r2SCAN meta-GGA gives ZnCu2B2S5 (P1) a volume of 15.1 Å³ per atom.
DFT-LDA predicts that Mn6NbP4 (P-6m2) has a calculated band gap of 0.00 eV.
HSE06 hybrid DFT predicts that AuTe2Cl (Cmcm) has a calculated least direct gap of 0.80 eV.
r2SCAN meta-GGA predicts that Fe4ZrP2 (P42/mnm) has a density of 6.96 g/cm³, an energy above competing phases of -23 meV/atom, a cohesive energy of 5.06 eV/atom and a states at Fermi level of 0.55 per eV per atom.
r2SCAN meta-GGA predicts that Os7Ru2Ti6Ge5 (R3m) has a volume of 14.2 Å³ per atom.
an optimally tuned hybrid (PBE-based) gives TlCuHfSe3 (Cmcm) a tuned share of exact exchange at short range of 23.5 % and a spread of the Wannier function that it's tuned on of 0.72 Å².
r2SCAN meta-GGA gives TaRh2SbO8 (Imm2) a density of 7.97 g/cm³ and a cohesive energy of 5.37 eV/atom.
r²SCAN+U gives BaPbLaFeO6 (Pc) a largest atomic moment of 3.95 μB, a magnetisation of 0.00 T and a lead of parallel spins over the best other order of -58 meV per magnetic atom.
r²SCAN+U gives PdF2-type NiF2 (Pa-3) a density of 5.27 g/cm³ and an energy above competing phases of 41 meV/atom. Experiment gives NiF2 (P42/mnm) a density of 4.72 g/cm³ (pycnometry in benzene).
r²SCAN+D4 gives As2O3 (R3m) an energy of formation of -1.22 eV per atom. Experimentally, As2O3 (phase not stated) has a formation enthalpy of -157 kcal/mol, or -1.362 eV/atom (298 K).
HSE06 hybrid DFT gives Hf2GeO6 (I41/a) a net moment of 0.00 μB per atom.
r2SCAN meta-GGA predicts that Na6Si2O7 (C2) has a volume of 12.7 Å³ per atom.
r2SCAN meta-GGA gives NbRuNa2O6 (Fm-3m) a volume of 11.7 Å³ per atom.
HSE06+D3 predicts that RuO4Se (C2/m) has a net moment of 0.00 μB per atom.
r²SCAN+U predicts that Cr2KF7 (Imma) has an energy of formation of -3.02 eV per atom.
HSE06 hybrid DFT predicts that TlCaF5 (P4/mmm) has a calculated least direct gap of 3.46 eV.